Computed values

interstitial oxygen just below the Si/Ti-terminated (210) surface of TiSi, axes b < c < a, 1.0 O atoms/nm², most stable site up to 2.15 Å deep by rev-vdW-DF2 (remark: a host atom moved far off its site) -> largest displacement of a host atom 1.22 Å, strain energy of the host lattice 1.47 eV
transition state for H diffusion into Ni/Si-terminated NiSi(010), axes b < a < c, the most weakly bound atom of an adsorbed layer of 10.4 H atoms/nm² (6 per cell), with the others left on the surface, between its most stable site on the surface and that up to 2.15 Å deep by rev-vdW-DF2 -> largest displacement of a host atom (in the cell, from all its H atoms together) 0.21 Å, strain energy of the host lattice (in the cell, from all its H atoms together) 0.43 eV
atomic fluorine on the Si-terminated (112) face of tetragonal WSi2, least tightly bound of 8 adsorbed F per cell (9.7 per nm²), on its energetically most favorable site, with the others kept on the surface by rev-vdW-DF2 (remark: metastable, as a structure with another adatom moved lies lower) -> largest displacement of a host atom (in the cell, from all its F atoms together) 1.00 Å, strain energy of the host lattice (in the cell, from all its F atoms together) 3.37 eV
subsurface interstitial P under the Si/Ti-terminated Ti5Si3(0001) surface, 2.1 P atoms/nm², most stable site up to 2.15 Å deep by rev-vdW-DF2 -> largest displacement of a host atom 0.22 Å, strain energy of the host lattice 0.41 eV
subsurface S interstitial in Pd(111), S coverage of 1.7 atoms/nm², most favorable site at most 2.15 Å beneath the surface by rev-vdW-DF2 (remark: a host atom moved far off its site) -> largest displacement of a host atom 1.39 Å, strain energy of the host lattice 1.77 eV
atomic C on the N-terminated ε-TaN(10-11) surface, 1.2 × 10¹⁴ C atoms/cm², lowest-energy position by rev-vdW-DF2 -> largest displacement of a host atom 0.22 Å, strain energy of the host lattice 0.71 eV
subsurface interstitial P under the Co/Si-terminated CoSi2(110) surface, 1.2 P atoms/nm², most stable site 2.15 to 4.3 Å deep by rev-vdW-DF2 -> largest displacement of a host atom 0.66 Å, strain energy of the host lattice 1.43 eV
transition state for B diffusion into Al/Co-terminated CoAl(110), between the most stable adsorbed and absorbed (≤ 2.15 Å deep) states of B, at 1.5 atoms/nm² by rev-vdW-DF2 -> largest displacement of a host atom 0.78 Å, strain energy of the host lattice 1.70 eV